Within DFT-PBEsol, a Cu$_{\mathrm{Rh}}$ center in L12 Rh$_{3}$Nb (8.33% Cu doping) is found to have a density of states within about 0.4 eV of the Fermi level of 0.634 states/eV per atom.
An Al$_{\mathrm{B}}$ center in Ir$_{2}$BaBP (space group I4mm) (1-in-5 replacement) was studied in r²SCAN+SOC, where its substitution energy equals -0.29 eV.
Within HISS, a Ga$_{\mathrm{Rh}}$ (q = 0) center (next to 2 Ga, 2 Pt and 8 Rh) in GaPtRh$_{6}$ (space group C2/m) (32-site supercell) is found to have a density of states within about 0.4 eV of the Fermi level of 0.632 states/eV per atom.
Within mBEEF, the (11-20) surface of KTlCl2 (space group R3m) (4.3 Å film) (remark: doubtful: it includes the strain energy of another functional's geometry) is found to have a surface energy of 0.19 J/m².
Au$_{4}$Mg$_{6}$Ba (space group P$\bar{6}$m2) was studied in DFT (LDA), where its density of states within about 0.4 eV of the Fermi level equals 0.484 states/eV per atom.
A Pd$_{\mathrm{Au}}$ center (8-fold site) in Au$_{3}$NbZr$_{4}$ (space group P4/mmm) (1-in-12 replacement) was studied in DFT-HSE06, where its density of states within about 0.4 eV of the Fermi level equals 0.908 states/eV per atom.
Within DFT-r2SCAN, BiAsSe (110) (space group Pnma) (film thickness 8.7 Å) is found to have a surface energy of 0.26 J/m².
A P$_{\mathrm{S}}$ center (site 4 of 5) in ordered GaTe$_{0.375}$S$_{0.625}$ (space group P1) (1-in-10 replacement) was studied in HSE06+D3(BJ) (remark: doubtful), where its net spin moment of the cell equals 0.500 μB and its largest spin moment on one atom equals 0.117 μB.
Al$_{4}$VO$_{7}$ (space group Cmcm) was studied in LDA+U, where its largest spin moment on one atom equals 2.710 μB.
A sheet of 4Hb-TaS2 (space group P63/mmc) (3 layers) was studied in r²SCAN+D3(BJ), where its cleavage energy equals 0.59 J/m².
half-Heusler IrZrAs (110) (film thickness 4.3 Å) was studied in DFT-HSE06, where its electron affinity equals 3.43 eV.
A Bi$_{\mathrm{Mg}}$ (q = 0) center in BiMg$_{2}$Na$_{3}$O$_{6}$ (space group C2/m) (36-atom simulation cell, with respect to the elemental phases) was studied in PET-OMat-S (machine-learned potential), where its defect formation energy equals 4.57 eV.